Computed values

Compound	System	Theory	Remark	Result
Si(110) slab with every first-layer Si singly terminated by H	surface Si atom (bonded to H and 3 Si; 2.0 Å below the adsorbate-free surface's top heavy atom) beside reacted Cl2 (split into 2 × Cl (on Si)), coverage 0.80 per nm²	r2SCAN+rVV10	other products may be lower	bond distance R(Si–H) 1.49 angstrom; min. Si-Si bond distance 2.33 angstrom; longest Si–Si bond length 2.35 angstrom
fully NH-covered TiN(111), with NH on the N sites that continue the bulk lattice	Si atom (in C4H13N2Si; bonded to H and 2 N, and to N of the surface) of the adsorbed product of the step N-H* + SiH(NMe2)3 → N-SiH(NMe2)2* + HNMe2, coverage 1.08 per nm²	r2SCAN+rVV10	an idealized termination; the product may have lower forms	bond distance R(Si–H) 1.49 angstrom; minimum Si–N bond length 1.75 angstrom; length of the longest silicon–nitrogen bond 1.76 angstrom; Si(adsorbate)-N(surface) bond distance 1.71 angstrom; height relative to the topmost heavy atom of the surface before adsorption 1.8 angstrom
C-type (bixbyite) In2O3(111) without adsorbates	Si atom (in Cl2HSi; bonded to H and 2 Cl, and to O of the surface) of reacted SiHCl3 (split into Cl2HSi (on O) and Cl (on In)), coverage 0.56 per nm²	r2SCAN+rVV10	other products may be lower	bond distance R(Si–H) 1.47 angstrom; minimum Si–Cl bond length 2.02 angstrom; length of the longest silicon–chlorine bond 2.11 angstrom; Si(adsorbate)-O(surface) bond distance 1.61 angstrom; height relative to the topmost heavy atom of the surface before adsorption 1.7 angstrom
clean Pt(111) surface	Si atom (in SiH; bonded to H, and to 3 Pt of the surface) of reacted SiH4 (split into SiH (on Pt) and 3 × H (on Pt)), coverage 0.94 per nm²	r2SCAN+rVV10	other products may be lower	bond distance R(Si–H) 1.48 angstrom; shortest adsorbate–surface Si–Pt distance 2.27 angstrom; maximum Si–Pt bond distance to the substrate 2.28 angstrom; height relative to the topmost heavy atom of the surface before adsorption 1.7 angstrom
fluorinated wurtzite ZnO(10-10) slab, 11.9 F per nm²	Si atom (in Cl2HSi; bonded to H and 2 Cl, and to O of the surface) of reacted SiHCl3 (split into Cl2HSi (on O) and Cl (on Zn)), coverage 0.75 per nm²	r2SCAN+rVV10	the surface is metastable, as it has a lower form; other products may be lower	bond distance R(Si–H) 1.46 angstrom; minimum Si–Cl bond length 2.03 angstrom; length of the longest silicon–chlorine bond 2.07 angstrom; Si(adsorbate)-O(surface) bond distance 1.63 angstrom; height relative to the topmost heavy atom of the surface before adsorption 0.1 angstrom